Simulation summary

Task: estimate the ωB97M-V/SMD//B3LYP-D4 result for the sixth transition state in the aqueous cleavage of the Ge-O bond of Ge(OH)3-OSiH3 (a cluster model of SiGe's oxide) by oxalic acid (3 further explicit waters, etchant at 1 mol/L, associative path; at this point: H transfer).
Answer: Wiberg index of the scissile Ge–O bond to the leaving group 0.35, IAO atomic charge at the Ge centre 1.71 e and leaving-oxygen IAO charge -0.82 e